DFT results

dielectric-dependent PBE0 gives the 4H-SiC–amorphous Al₀.₅Ta₀.₅O₁.₂₂N₀.₅₂ interface (remark: a learned potential made the glass) a theoretical insulator band gap of 4.48 eV.